DFT results

With HISS, we obtain for a Ge dangling bond (backed by three Ge) near the interface of GeO2 on Ge(001) (0.9 Å into the Ge from interface 1, total charge 0, reaction: Ge-H + NH3 → Ge-NH2 + H2) (remark: one path at one site in one model; a route with other bond changes is lower; an end point may not be fully relaxed; not checked against measurements) a transition-state energy relative to the isolated neutral passivated site and gas-phase NH$_{3}$ of 2.67 eV.